First-principles data

At the PET-OMat-S (machine-learned potential) level, monoclinic HfTi2VO8 in P2 (+1% [010] uniaxial strain) shows a volume of 12 Å³ per atom.
According to PBE+U, trigonal LiMnAlF6 in P321 has a lattice constant a of 8.607 Å and a lattice constant c of 4.772 Å.
According to PBEsol, tetragonal Cs2SiCl2F4 in I4/mmm (under biaxial strain of +0.5% in the (110) plane) has a volume of 23 Å³ per atom.
At the PBE level, tetragonal Al3P2As in I-4m2 shows a bulk modulus of 77 GPa.